Fe8Ga2Si [C2/m], (51-1) surface by r2SCAN meta-GGA → surface formation energy 1.9 J m⁻²
GdRhIn$_2$ [Cmcm] by r2SCAN meta-GGA → magnetization M 1.9 Bohr magnetons per atom
TiMn2Ga5 [I4/mmm], j: 0.6, double counting: fixed, bands: r2scan, kelvin: 600 by r2SCAN+DMFT at 600 K with J = 0.6 eV and a fixed double counting → sensitivity of the electrical resistivity to a factor-of-ten decrease in the assumed scattering rate 6 %, thermoelectric power factor S²σ of the paramagnetic phase at 600 K from DMFT 0.1 μW/(cm K²), κ$_e$(600 K) from paramagnetic DMFT 8.5 W m-1 K-1
MgCdSe$_2$ [Pna2$_1$] by r2SCAN+rVV10 → theoretical density 4.50 g/cm³, energy above the convex hull of competing phases 11 meV per atom, cohesion energy 3.23 eV atom⁻¹